{"formula": "Ru(0001)-p(2×2)-O (θ = 1/4, hcp sites)", "case": "Br atom (bonded to Hf, and to 3 Ru of the surface; one of 2 alike) of intact adsorbed HfBr4, areal coverage of 0.99 per square nanometer", "xc": "r2SCAN on r2SCAN+rVV10 geometries", "remark": "partly dissociated, with a bond stretched by over 18%; a bond of the surface opens", "atoms-in-molecules (AIM) charge on Br in the ground state [e]": -0.41, "Br Bader charge (core-hole state, incl. hole charge) [e]": 0.03, "Bader electron gain ΔN of the adsorbate in response to core ionization (overestimates the transferred charge)": 0.65}